Crystal & Symmetry & Case & experiment & Functional & Remark & Result \\
\hline
C11b Ti2Pd (101) & - & film 14.7 angstroms in thickness & - & DFT (r2SCAN) & - & calculated bandgap energy 0.00 eV \\
Mg2SnGe2O8 & C2/m & - & - & DFT-PBEsol & - & me* 0.31 mₑ \\
GdPdCd & P-62m & - & - & hybrid DFT (HSE06) & - & D(E) averaged from about 0.4 eV below to about 0.4 eV above EF 0.549 states/eV per atom; DOS spin polarization near EF 13.69 %; largest atomic spin magnetic moment 7.223 μB \\
TaW5 (100) & C2/m, no. 12 & film 14.3 angstroms in thickness & - & HSE12s & doubtful: it includes the strain energy of another functional's geometry & surface formation energy 4.60 J/m² \\
UNi2P2 & I4/mmm, no. 139 & neutral Vac_Ni, 25-atom host supercell & - & DFT (LDA) & - & D(E) averaged from about 0.4 eV below to about 0.4 eV above EF 1.368 states/eV per atom; DOS spin polarization near EF 36.77 %; total spin magnetic moment of the cell 6.631 μB; largest atomic spin magnetic moment 1.258 μB \\
SrInP & P3m1, no. 156 & Tl_In, sublattice concentration 1/9 & - & PET-OMAD-S (machine-learned potential) & - & energy of substitution 0.21 eV \\
SrAl (11-20) & R-3m, no. 166 & film 11.2 angstroms in thickness & - & DFT-PBEsol & - & work function 3.16 eV \\
MgMn2SnO6 & R3, no. 146 & Cl_O (site 1 of 2), sublattice concentration 1/24 & - & HISS & - & calculated largest spacing between adjacent energy levels near the Fermi level 2.109 eV; calculated E_LUMO − E_HOMO 2.109 eV; total spin magnetic moment of the cell 33 μB; largest atomic spin magnetic moment 4.361 μB \\
A-type Y2O3 & P-3m1, no. 164 & - & Y2O3 (cubic, Ia-3): band gap = 5.6 eV & LDA (VWN) & - & calculated largest spacing between adjacent energy levels near the Fermi level 4.060 eV; calculated E_LUMO − E_HOMO 4.060 eV \\
Y5PdCu4 (110) & P4/mmm, no. 123 & film 7.3 angstroms in thickness & - & DFT-PBEsol & - & work function 3.26 eV \\
V2RhPt3 (110) & Pmm2, no. 25 & film 6.6 angstroms in thickness & - & PET-OMat-S (machine-learned potential) & - & surface formation energy 1.93 J/m² \\
BaLa3 (11-20) & R-3m, no. 166 & film 11.2 angstroms in thickness & - & DFT (r2SCAN) & - & calculated bandgap energy 0.00 eV \\
NiCu3Al2 & P3m1, no. 156 & Si_Al (site 3 of 4), x_Si = 25% & - & DFT (r2SCAN) & - & DOS spin polarization near EF -16.84 %; largest atomic spin magnetic moment 0.560 μB \\
PdNiSn2 & P4mm, no. 99 & - & - & vdW-DF2 & - & cell volume per atom 21.3 Å³/atom \\
IrSbS (100) & Pca21, no. 29 & film 12.1 angstroms in thickness & - & hybrid DFT (HSE06) & - & mean NN distance 2.406 Å; film thickness measured between the outermost atomic centers 10.62 Å; minimum interatomic distance 2.259 Å \\
Ta2NbW3Mo6 (001) & Immm, no. 71 & film 6.7 angstroms in thickness & - & DFT-PBEsol & - & D(E) averaged from about 0.2 eV below to about 0.2 eV above EF 1.042 states/eV per atom \\
Sc2SbTe (11-20) & P63/mmc, no. 194 & film 10.2 angstroms in thickness & - & DFT (LDA) & doubtful: it includes the strain energy of another functional's geometry & surface formation energy 1.06 J/m² \\
CrMnFeGa & F-43m & W substituting for Mn, 1 in 8 & - & hybrid DFT (HSE06) & doubtful: it includes the strain energy of another functional's geometry & energy of substitution 0.20 eV \\
CsMoO3 & P21/m & (110) surface, 8.0 Å film & - & DFT-PBEsol & - & largest atomic spin magnetic moment 0.900 μB \\
Ti2TaSn & P42/mmc, no. 131 & - & - & DFT (r2SCAN) & - & D(E) averaged from about 0.4 eV below to about 0.4 eV above EF 1.324 states/eV per atom \\
Ti3W2Zn (110) & P4/mmm, no. 123 & film 9.0 angstroms in thickness & - & HSEsol & - & work function 4.87 eV \\
TaVRuAl & F-43m, no. 216 & - & - & PBEsol+DMFT & - & highest long-lived on-site d-electron moment in the paramagnetic (PM) phase 2.430 μB; largest instantaneous d-shell magnetic moment 2.809 μB \\
HfCr3 & C2/m, no. 12 & - & - & DFT (r2SCAN) & - & a 8.645 Å; lattice parameter b 4.991 Å; c lattice constant 8.337 Å \\
Ta3Mn & P4/mmm, no. 123 & vanadium substituting for Ta (13-fold site), sublattice concentration 1/24 & - & hybrid DFT (HSE06) & - & D(E) averaged from about 0.4 eV below to about 0.4 eV above EF 0.525 states/eV per atom \\